First-principles data

Crystal & Symmetry & Theory & Formation energy [eV/atom] & measured \\
\hline
B2AsP & P-4m2, No. 115 & r2SCAN+rVV10 & -0.29 & - \\
cubic zinc indium sulfide & - & r2SCAN+rVV10 & -0.84 & - \\
CsGaSb4Si2S12 & P-42c, No. 112 & DFT-r2SCAN & -0.64 & - \\
potassium metasilicate & Cmcm, No. 63 & DFT-HSE06 & -2.38 & K2SiO3 (phase not stated): formation enthalpy = -365.9 kcal/mol, or -2.644 eV/atom (298 K) \\
BiZnO2F & P4mm & r2SCAN+rVV10 & -1.84 & - \\
SnMoO4 & P2_13, No. 198 & DFT-r2SCAN & -1.89 & - \\
ZnSn3O7 & P2/m, No. 10 & DFT-HSE06 & -1.62 & - \\
ZrGaAlGe & I-4m2, No. 119 & DFT-r2SCAN & -0.40 & - \\
Bi3Mo4Sb3Te8 & P3 & r2SCAN+D4 & -0.16 & - \\
Zr30BeIn4CBi18 & P31m & DFT-r2SCAN & -0.47 & - \\
Sn4TeS3 & Pm, No. 6 & r2SCAN+rVV10 & -0.43 & - \\
La3Y2Al3O12 & Ia-3d, No. 230 & DFT-HSE06 & -3.48 & - \\
Na3Er4Pd24AuO32 & Im-3, No. 204 & DFT-r2SCAN & -1.21 & - \\
Cd3BeTe4 & Pmn2_1, No. 31 & r2SCAN+rVV10 & -0.49 & - \\
BaZn3Ga2 & Cmcm, No. 63 & DFT (LDA) & -0.27 & - \\
LiBa2ScSi2 & Ibam, No. 72 & r2SCAN+rVV10 & -0.56 & - \\